DFT results

We ran r²SCAN+rVV10//rev-vdW-DF2 on CH3CH(CH3)OH* → CH3CH(CH3)O* + H* on Cu(111) (remark: not checked against measurements) and found that its ΔE_rxn (species adsorbed separately) is -0.41 eV.
We ran rev-vdW-DF2//r²SCAN+rVV10 on the reaction HfCp(NMe2)3 → Hf(C5H5)(NMe2)2* + NMe2* (HfCp(NMe2)3 = (cyclopentadienyl)tris(dimethylamido)hafnium) at a full inhibitor layer of HCOOH (bound by HCOOH → CHO2* + ½ H2; 7.6 per nm²), less one molecule per cell, on bare Ru(0001) surface (lateral cell area: 1.57 nm²) (remark: not checked against measurements; the inhibitors move aside, over an unknown barrier) and found that its reaction energy with the products still adsorbed, referenced to the separated reactants is -0.58 eV.